First-principles data

formula, case, theory, remark, doping-induced conduction band edge shift (aligned at the host cores) [eV], unfolded weight at the conduction band edge Ec [%], Zn share of the CB edge [%], CBM spin splitting (minority − majority) [eV]
cubic BN (F-43m) with a 3.12% Zn fraction on the B sublattice (2.7×10²¹ cm⁻³), "periodic dopants in the neutral charge state, lattice vectors of the r2SCAN-relaxed undoped host, spin-orbit effects omitted", r2SCAN, not checked against measurements; its carriers are neither clearly free nor bound, 0.112, 96, 4.5, 0.011